First-principles data

[PET-OMAD-S (machine-learned potential)] tetragonal Mg₃BN₃ (magnesium boronitride) in P4/mmm, +1% uniaxial deformation along [001]: frequency of the lowest Γ-point optical mode (negative values denote imaginary frequencies) = 165.4 cm-1
[PBEsol] MoFe8 in I4/mmm (remark: doubtful): frequency of the lowest Γ-point optical mode (negative values denote imaginary frequencies) = 131.9 cm-1